## Ta2C, (11-20) film, about 8 Å thick, with Nb for the outermost Ta
r²SCAN results
calculated energy band gap: 0.00 eV